Task: estimate the r2SCAN+rVV10 result for the band of the O-C stretch of CH3 bonded to O (2 modes per cell) at the reacting site after the step O-H* + SiPh(OMe)3 → O-SiPh(OMe)2* + MeOH on (101) surface of α-cristobalite SiO2 with 4.9 Q³ silanols/nm² (cell covering 1.6 square nanometres) (remark: not checked against measurements; the product may have lower forms).
Answer: out-of-plane IR intensity per cell 88 km/mol